DFT results

| Compound | Symmetry | System | Theory | Remark | Result |
|---|---|---|---|---|---|
| Cu3In7 | Im-3m | - | r²SCAN+D3(BJ)-ATM | - | electronic density of states near the Fermi level (within about 0.4 eV) 0.367 states/eV per atom |
| SrCoRuGe2 | I-4m2 | Pt substituting for Co, 1 in 5 | DFT-LDA | - | electronic density of states near the Fermi level (within about 0.4 eV) 0.481 states/eV per atom |
| MgCd2Se2Te | P3m1 | (11-20) surface, 6.6 Å film | HSE | - | mean nearest-neighbor separation 2.600 angstrom; distance between the top and bottom atomic planes of the slab 5.106 angstrom; shortest interatomic distance d_min 2.503 angstrom |
| BaLaNO | Pca21 | - | HSE | - | lattice parameter along the a axis 7.343 angstrom; cell parameter along the b axis 8.533 angstrom; c lattice constant 6.019 angstrom |
| tetragonal Ti2Sn | I4/mmm | (001) slab, t_film = 4.5 Å | PBEsol+DMFT | - | long-time d-shell moment in the paramagnet (maximum over sites) 0.744 μ_B; largest instantaneous d-shell moment m_inst 1.826 μ_B; quasiparticle mass renormalization 1.802 |
| tetragonal LaAuO | P4/nmm | (101) slab, t_film = 14.1 Å | r²SCAN | - | electron affinity (EA) 3.41 eV |
| CuSO4 | P-42c | (101) surface, 11.8 Å film | HSE | doubtful | electron affinity (EA) 7.58 eV |
| monoclinic ordered In0.25Ga0.75As | Pm | mercury on the gallium site (site 1 of 3), 1 of 12 replaced | PET-OMAD-S (machine-learned potential) | - | substitutional energy 1.10 eV |